First-principles data

At the CCSD(T)//ωB97X-D3(BJ) level, dissociative electron capture by gaseous SnF(OH) to form the SnF⁻ anion and neutral OH (remark: not checked against measurements) shows a thermochemical onset at 0 K of 3.05 eV. According to RPBE, pseudomorphic W on bare cubic TaN(100) (remark: the same calculation in r2SCAN+rVV10 missed its lab check on wetting; includes a change of the substrate itself; a soft, vacancy-free slab, unlike the real crystal; the slab's layers can slide, which moves energies by 0.2 eV) has a layer-resolved formation energy per atom, ML 3, relative to unstrained bulk metal of 0.26 eV. According to r2SCAN+rVV10//PBE0-D3(BJ), the gas-phase reaction Al(iPr-amd)I2 → Al(CH3)I2 + CH3CH(CH3)NC(CH3)NCHCH3 (iPr-amd: N,N'-diisopropylacetamidinate) (remark: not checked against measurements) has a reaction enthalpy at 298 K of 292.5 kJ mol⁻¹. At the HSE06-D3//r2SCAN+rVV10 level, In(CH3)3 adsorbed on the clean InP(110) surface (coverage 0.68 per nm², reacted: split into InC2H6 (on In and P) and CH3 (on P), 1 In-C bond opened) (remark: the same calculation in r2SCAN+rVV10 missed its lab check; other products may be lower) shows a ΔE_ads, reactive, from the gas phase (exothermic < 0) of -2.11 eV. At the PBEsol level, Ruddlesden-Popper Sr4Ti3O10 ((001) film at -1% biaxial strain, space group Cmce, the ideal Ruddlesden-Popper cell's axes a ≤ b, single domain at 0 K and fixed strain) (remark: the same calculation in r2SCAN+rVV10 missed its lab check) shows an average total (electronic + ionic) dielectric constant of 121, a static out-of-plane permittivity of 45.8, a static dielectric constant ε0 in the a direction of 159, a static relative permittivity along the b axis of 159 and a c-axis static κ of 45.8. According to ωB97M-V/C-PCM//B3LYP-D4 with no outer waters, [YF5(H2O)]²⁻(aq) + F⁻(aq) ⇌ [YF6]³⁻(aq) + H2O (remark: the same calculation in ωB97M-V/SMD missed its lab check) has a binding constant expressed as log10 K at 25 °C of 7.7. At the r2SCAN-D4//PBE0-D3(BJ) level, the gas-phase reaction AlMe2(NHiPr) → AlHMe2 + HN=CMe2 (remark: not checked against measurements) shows a reaction enthalpy at 298 K of 177.0 kJ mol⁻¹. According to harmonic transition-state theory on rev-vdW-DF2, the reaction Ni(acac)2* → Ni(CH3C(O)CC(CH3)O)(acac)* + H* on Al/Ni-terminated NiAl(110) precovered with 2.4 CH3 per nm² (1.64 nm² cell, acac: acetylacetonate) (remark: this method missed its lab check on clean surfaces' barriers; any barrier to entering the layer is left out; may be too fast, as any rise to the separated fragments isn't counted) has a log10 of the probability of reaction per impinging gas molecule at 300 °C, provided the layer does not block it of -6.2. At the transition-state theory on HSE06-D3(BJ)//r2SCAN+rVV10 level, MoCl5 adsorbed on a full inhibitor layer of acetic acid (bound by AcOH + NH2* → C2H3O2* + NH3; 4.3 per nm²), less one molecule per cell, on amorphous Si3N4 surface with 4.3 NH2 nm⁻² and 4.3 NH nm⁻² (1.16 nm² cell, gas at 10 Pa) (remark: not checked against measurements; one patch of a glass that a learned potential made; the slab has a lower form; with estimated vibrations) shows a log10 θeq of the intact molecule at 400 °C, neglecting reactions of -5.5. At the scalar-relativistic CCSD(T) level, an isolated neutral Ni–Hg atom pair (lowest electronic state found, head-on collision, by centre-of-mass energy) (remark: not checked against measurements; less sure, as one determinant describes the pair poorly) shows a closest-approach distance at 3 eV of 1.907 Å and a closest-approach distance at 10 eV of 1.659 Å. According to r2SCAN+rVV10//rev-vdW-DF2, BH adsorbed on Ru(0001) (1.02 nm² cell) has an average formation energy per adsorbed species at 1.0 per square nanometre, relative to BH3 and H2 in the gas phase of -1.84 eV, an average formation energy per adsorbed species at 5.9 per square nanometre, relative to BH3 and H2 in the gas phase of -2.18 eV, an average formation energy per adsorbed species at 11.8 per square nanometre, relative to BH3 and H2 in the gas phase of -2.04 eV, an average formation energy per adsorbed species at 15.7 per square nanometre, relative to BH3 and H2 in the gas phase of -1.91 eV, an average formation energy per adsorbed species at 16.7 per square nanometre, relative to BH3 and H2 in the gas phase of -1.88 eV and an average formation energy per adsorbed species at 17.7 per square nanometre, relative to BH3 and H2 in the gas phase of -1.85 eV. At the transition-state theory on HSE06-D3(BJ)//r2SCAN+rVV10 level, SiHCl3 adsorbed on Cl-terminated Si(100)-(2×1), one Cl per surface dimer atom (1.18 nm² cell, gas at 10 Pa) (remark: not checked against measurements) shows a log10 θeq of the intact molecule at 250 °C, neglecting reactions of -9.4. According to LAK on r2SCAN geometries, an In atom (bonded to 5 O; to 4 O without the defect; 2.48 Å from the defect) at interstitial H (charge -1; as a hydroxyl; nearest metals In at 2.4 Å, In at 2.5 Å, Ga at 2.6 Å, Zn at 2.7 Å and Zn at 2.8 Å) in amorphous In-Ga-Zn oxide (In:Ga:Zn = 3:1:2) (remark: such values missed their lab check, which had only other elements; a learned potential made the glass; metals trap two of the electrons, and in HSE06 such forms are almost never as stable as charge +1) has a C_Q(¹¹⁵In) of 322 MHz. At the a collision-limit estimate on ωB97M(2)//PBE0-D3(BJ) level, the gas-phase reaction RuF2 → RuF + F (remark: not checked against measurements; spin-orbit coupling is treated only roughly) shows an upper bound on log10(k∞/s⁻¹) at 200 °C of -40.3, an upper bound on log10(k∞/s⁻¹) at 300 °C of -30.4 and an upper bound on log10(k∞/s⁻¹) at 400 °C of -23.4. At the transition-state theory on ωB97M-V//r2SCAN+rVV10 level, the reaction O-H* + HfCp2Me2 → O-Hf(C5H5)2Me* + CH4 (HfCp2Me2 = bis(cyclopentadienyl)dimethylhafnium) on SiOCH model surface of methylated a-SiO2 (2.8 Si-CH3/nm², 1.4 OH/nm²) (1.45 nm² cell, gas at 10 Pa) (remark: r2SCAN+rVV10 missed its lab check on sticking probabilities; one patch of a glass that a learned potential made; the slab may have a lower form) shows an Arrhenius activation energy for reaction from the adsorbed state (250 °C) of 0.41 eV, a log10 k_fwd (k_fwd in s⁻¹, adsorbed reactant) at 250 °C of 7.1, a log10 kr (reverse reaction, kr in s⁻¹) at 250 °C of -14.2 and a log10 γ (γ = reaction probability per collision) at 250 °C of -4.0. According to PBEsol ΔSCF on r2SCAN geometries, B(Mg) in rock-salt magnesium oxide (charge -1, atom: B with 1 O at 1.36 Å, part of the defect) (remark: such values missed their lab check, which had only other elements) has a B 1s core-level shift with respect to B_Mg in the +1 charge state of -3.58 eV.